First-principles data

- 3C-SiC (F-43m), interstitial N, charge +1, 2 unpaired electrons: r2SCAN on-site spring constant k$_{min}$ of nitrogen in the most compliant direction 8.3 eV/Å², middle eigenvalue of the on-site force-constant matrix of N 30.2 eV/Å², N self-force constant along the stiffest principal axis 52.9 eV/Å²